{"compound": "glassy ZrSiO₄", "system": "reaction Zr-O + NH3 → Zr-NH2 + H-O of one molecule with one Zr-O bond, one site chosen for a low-lying TS, d(Zr–O) = 1.98 Å, ∠Zr–O–Zr = 103°, 6 O on the attacked Zr, 2 Zr on the leaving O", "method": "transition-state theory on r²SCAN+rVV10", "remark": "not checked against measurements; a learned potential made the glass; other bonds change too; the attacked bond doesn't fully break; no tunnelling or back reaction", "log10(A/s⁻¹) at 25 °C (ZPE term included in A)": 14.9, "log10(A/s⁻¹) at 400 °C (ZPE term included in A)": 13.6, "log10(A/s⁻¹) at 900 °C (ZPE term included in A)": 13.3}
{"compound": "borosilicate glass with four B to 15 Si (modelled as Si30B8O72)", "system": "reaction B-O + H2 → B-H + H-O of one molecule with one B-O bond, at one 1.36 Å bond picked as typical, with the attacked B bonded to 3 O, and the leaving O to 1 B and 1 Si at an angle of 125° to the bond", "method": "transition-state theory on r²SCAN+rVV10", "remark": "not checked against measurements; the glass is a bond-switching model; the attacked bond doesn't fully break; no tunnelling or back reaction", "log10(A/s⁻¹) at 900 °C (ZPE term included in A)": 8.6}
{"compound": "silicon-rich hydrogenated amorphous silicon nitride (SiN:H) with 13% H (modelled as Si52N56H16)", "system": "reaction Si-H + H2 → Si-H + H2 of one molecule with one Si-H bond, at one 1.48 Å bond picked as typical, with the attacked Si bonded to 1 H and 3 N, and the leaving H to 1 Si", "method": "transition-state theory on r²SCAN+rVV10", "remark": "not checked against measurements; the glass is a bond-switching model; other bonds change too; no tunnelling or back reaction", "log10(A/s⁻¹) at 900 °C (ZPE term included in A)": 11.4}
{"compound": "amorphous SrTiO3", "system": "reaction Ti-O + H2 → Ti-H + H-O of one molecule with one Ti-O bond, at one 1.74 Å bond picked as typical, with the attacked Ti bonded to 5 O, and the leaving O to 1 Ti and 3 Sr at angles of 111°, 127° and 142° to the bond", "method": "transition-state theory on r²SCAN+rVV10", "remark": "not checked against measurements; a learned potential made the glass; other bonds change too; reducing the cations instead may be far more favourable; includes the molecule's move from another atom, where it may react more easily; the attacked bond doesn't fully break; no tunnelling or back reaction", "log10(A/s⁻¹) at 25 °C (ZPE term included in A)": 13.9, "log10(A/s⁻¹) at 400 °C (ZPE term included in A)": 13.2, "log10(A/s⁻¹) at 900 °C (ZPE term included in A)": 13.0}
{"compound": "glassy GeSe₂", "system": "reaction Ge-Se + HCl → Ge-Cl + H-Se of one molecule with one Ge-Se bond, attack on Ge bonded to 4 Se, cleaving one 2.4 Å bond to Se that bridges 2 Ge at 79°, site chosen for low product energy", "method": "transition-state theory on r²SCAN+rVV10", "remark": "not checked against measurements; a learned potential made the glass; the highest of 3 saddles; no tunnelling or back reaction", "log10(A/s⁻¹) at 900 °C (ZPE term included in A)": 12.1}
{"compound": "SiOCN (amorphous, 11 at% H, model formula Si₄₀O₄₀N₁₈C₁₀H₁₄)", "system": "reaction Si-O + CH3OH → Si-OCH3 + H-O of one molecule with one Si-O bond, one site chosen for a low-lying TS, d(Si–O) = 1.63 Å, ∠Si–O–Si = 144°, 4 O on the attacked Si, 2 Si on the leaving O", "method": "transition-state theory on r²SCAN+rVV10", "remark": "not checked against measurements; the glass is a bond-switching model; no tunnelling or back reaction", "log10(A/s⁻¹) at 25 °C (ZPE term included in A)": 13.3, "log₁₀ of the elementary-step rate constant in s⁻¹ once the molecule has reached the bond, at 400 °C": 6.2, "common logarithm of the rate per bond in s⁻¹ at sorption equilibrium with 1 bar of gas at 400 °C": 4.2, "log10(A/s⁻¹) at 400 °C (ZPE term included in A)": 12.2, "log₁₀ of the elementary-step rate constant in s⁻¹ once the molecule has reached the bond, at 900 °C": 8.4, "common logarithm of the rate per bond in s⁻¹ at sorption equilibrium with 1 bar of gas at 900 °C": 4.4}
{"compound": "glassy HfAl₂O₅", "system": "reaction Hf-O + H2 → Hf-H + H-O of one molecule with one Hf-O bond, one representative scissile bond (2.11 Å), attacked Hf centre bound to 7 O, leaving-group O bound to 2 Al and 1 Hf at 100° and 101° to the scissile bond", "method": "transition-state theory on r²SCAN+rVV10", "remark": "not checked against measurements; a learned potential made the glass; other bonds change too; the attacked bond doesn't fully break; no tunnelling or back reaction", "log10(A/s⁻¹) at 25 °C (ZPE term included in A)": 12.8, "log10(A/s⁻¹) at 400 °C (ZPE term included in A)": 12.6, "log10(A/s⁻¹) at 900 °C (ZPE term included in A)": 12.4}
{"compound": "glassy As₂Se₃", "system": "reaction Se-Se + H2O → Se-OH + H-Se of one molecule with one Se-Se bond, one 2.31 Å bond taken as representative, with the attacked Se bonded to 1 Se and 1 As and the leaving Se bonded to 1 Se and 1 As at an angle of 103° to the bond", "method": "transition-state theory on r²SCAN+rVV10", "remark": "not checked against measurements; a learned potential made the glass; other bonds change too; no tunnelling or back reaction", "log10(A/s⁻¹) at 25 °C (ZPE term included in A)": 14.9, "log₁₀ of the elementary-step rate constant in s⁻¹ once the molecule has reached the bond, at 400 °C": -0.7, "common logarithm of the rate per bond in s⁻¹ at sorption equilibrium with 1 bar of gas at 400 °C": -4.6, "log10(A/s⁻¹) at 400 °C (ZPE term included in A)": 13.6, "log₁₀ of the elementary-step rate constant in s⁻¹ once the molecule has reached the bond, at 900 °C": 5.0, "common logarithm of the rate per bond in s⁻¹ at sorption equilibrium with 1 bar of gas at 900 °C": -0.2}